Computed values

formula & system & theory & remark & stable charge state q for EF anywhere in the Si0.75Ge0.25 band gap [e] \\
\hline
regular Si-Si bond adjacent to the SiO2-on-relaxed-Si0.75Ge0.25(001) interface & 1.3 angstroms inside the Si0.75Ge0.25 from interface 2, at a site with 2 O and 2 Si bonds & TASK & one site in one model; shallow levels aren't counted & 0.00 \\
In on Si's site with added H near the interface of pseudomorphic Si0.75Ge0.25 on Si(001) & depth in Si0.75Ge0.25 = 3.4 Å, relative to interface 1 & HISS & one site in one model; shallow levels aren't counted & 0.00 \\
P on Si's site with added H near the interface of HfO2/SiO2 on Si0.75Ge0.25(001) strained to Si & 2.1 Å into the Si0.75Ge0.25 from interface 1, the upper (001) face of Si0.75Ge0.25 against SiO2 & HSE06 & one site in one model; shallow levels aren't counted; includes a wider rearrangement of the stack & 0.00 \\